Task: estimate the HSE06 + spin-orbit coupling result for holes in MgZnSeS in R3m, no. 160.
Answer: thermopower at 600 K for a doping level of 1e+18 cm⁻³ 582 uV/K, thermopower at 600 K for a doping level of 1e+19 cm⁻³ 385 uV/K, thermopower at 600 K for a doping level of 1e+20 cm⁻³ 202 uV/K and thermopower at 600 K for a doping level of 1e+21 cm⁻³ 84 uV/K

Q: What does r²SCAN + spin-orbit coupling give for electrons as charge carriers in Ag2GeO3 (silver metagermanate) in P212121, no. 19 (remark: The undoped crystal's own electrons and holes change the coefficient by 10 μV/K or more up to 10¹⁸ per cm³ at 600 K and up to 10¹⁹ at 900 K, and the second set's often at heavier doping and lower temperature too. Those values hang on the gap, and on giving electrons and holes the same relaxation time. r2SCAN usually makes a gap too narrow. HSE06 gives these bands a gap of 1.29 eV)?
A: The thermopower at 600 K for a doping level of 1e+18 cm⁻³ is -330 uV/K, the thermopower at 600 K for a doping level of 1e+19 cm⁻³ is -296 uV/K and the thermopower at 600 K for a doping level of 1e+20 cm⁻³ is -122 uV/K.

Task: estimate the r²SCAN+U result for Mg2NiF6 in P42/mnm, no. 136 (remark: without LO-TO splitting).
Answer: ω_max(Γ) 576 cm^-1

Task: estimate the r2SCAN result for MgTa2O6 in Pbcn.
Answer: strongest infrared line wavenumber 718 cm^-1, infrared intensity IIR of the strongest IR-active phonon 907 km/mol, total infrared absorption intensity 9562 km/mol and highest LO frequency of the IR-active modes 904 cm^-1

Task: estimate the r2SCAN result for ZnIrAsO6 in P-31c, no. 163 (at T = 600 K).
Answer: κph 3.4 W/(m·K), κ_lat without phonon-isotope scattering 3.4 W/(m·K), lattice thermal conductivity κL for 100 nm grains 2.8 W/(m·K), lattice thermal diffusivity 0.94 mm²/s, volumetric heat capacity at constant volume 3.62 MJ/(m³ K) and heat-capacity-weighted anharmonic phonon linewidth as a percentage of frequency 4.5

Q: What does r2SCAN give for CuRhO2 in P63/mmc, no. 194 (at T = 300 K)?
A: The κph is 87 W/(m·K), the κ_lat without phonon-isotope scattering is 91 W/(m·K), the lattice thermal conductivity κL for 100 nm grains is 35 W/(m·K), the lattice thermal diffusivity is 33 mm²/s, the volumetric heat capacity at constant volume is 2.65 MJ/(m³ K) and the heat-capacity-weighted anharmonic phonon linewidth as a percentage of frequency is 0.36.

Q: What does r2SCAN give for LiLuW2O8 in P2/c, no. 13?
A: The rms displacement u_rms of Li along [100] at T = 298 K is 0.118 angstrom, the root-mean-square displacement of lithium atoms along b at 298 K is 0.179 angstrom, the u_rms of Li along c at 298 K is 0.128 angstrom, the rms displacement u_rms of Lu along [100] at T = 298 K is 0.092 angstrom, the root-mean-square displacement of lutetium atoms along b at 298 K is 0.086 angstrom and the u_rms of Lu along c at 298 K is 0.080 angstrom.

Q: What does r²SCAN+U and HSE06 give for CrUO4 in Pbcn?
A: The static relative permittivity is 16.

Q: What does PBEsol+U give for CuO in P42/mmc?
A: The strongest infrared line wavenumber is 503 cm^-1, the infrared intensity IIR of the strongest IR-active phonon is 420 km/mol, the total infrared absorption intensity is 752 km/mol and the highest LO frequency of the IR-active modes is 608 cm^-1.

Q: What does HSE06 + spin-orbit coupling give for electrons in NbRhSi in Pnma?
A: The thermopower at 300 K for a doping level of 1e+18 cm⁻³ is 9 uV/K, the thermopower at 300 K for a doping level of 1e+19 cm⁻³ is 9 uV/K, the thermopower at 300 K for a doping level of 1e+20 cm⁻³ is 8 uV/K and the thermopower at 300 K for a doping level of 1e+21 cm⁻³ is -9 uV/K.

Task: estimate the r²SCAN + spin-orbit coupling result for electrons as charge carriers in Na4MgSi2Se6 in C2, no. 5.
Answer: peak thermoelectric power factor per relaxation time at 300 K 14 ×10¹⁰ W/(m K² s), peak thermoelectric power factor per relaxation time at 600 K 31 ×10¹⁰ W/(m K² s) and peak thermoelectric power factor per relaxation time at 900 K 40 ×10¹⁰ W/(m K² s)

Q: What does r²SCAN and r²SCAN+rVV10 give for Ba2InGaS5 in Cmc21, no. 36?
A: The static relative permittivity is 14.

Task: estimate the r²SCAN+U and HSE06 result for CuMg2Co3O8 in R3m, no. 160.
Answer: strongest infrared line wavenumber 556 cm^-1, infrared intensity IIR of the strongest IR-active phonon 2083 km/mol, total infrared absorption intensity 6755 km/mol and highest LO frequency of the IR-active modes 743 cm^-1

Task: estimate the r²SCAN + spin-orbit coupling result for holes in Hf2Ru3Sb2 in R3m (remark: The undoped crystal's own electrons and holes change the coefficient by 10 μV/K or more up to 10¹⁸ per cm³ at 600 K and up to 10¹⁹ at 900 K, and the second set's often at heavier doping and lower temperature too. Those values hang on the gap, and on giving electrons and holes the same relaxation time. HSE06 gives these bands a gap of 1.05 eV).
Answer: thermopower at 900 K for a doping level of 1e+18 cm⁻³ 341 uV/K, thermopower at 900 K for a doping level of 1e+19 cm⁻³ 358 uV/K, thermopower at 900 K for a doping level of 1e+20 cm⁻³ 239 uV/K and thermopower at 900 K for a doping level of 1e+21 cm⁻³ 90 uV/K

Task: estimate the r2SCAN result for CaTe2O5 in P21/c, no. 14 (at T = 300 K).
Answer: lattice thermal conductivity κL of an individual 100 nm crystallite along the a axis 1.2 W/(m·K), lattice thermal conductivity along the b axis within a single 100 nm grain 0.95 W/(m·K) and c-axis lattice thermal conductivity of a single 100 nm grain 1.4 W/(m·K)

Task: estimate the r2SCAN result for Si5O(PO4)6 (silicon oxide phosphate) in R-3, no. 148 (at T = 600 K).
Answer: frequency at which the normalised accumulated lattice thermal conductivity reaches 50% 71 cm^-1 and frequency at which the normalised accumulated lattice thermal conductivity reaches 90% 327 cm^-1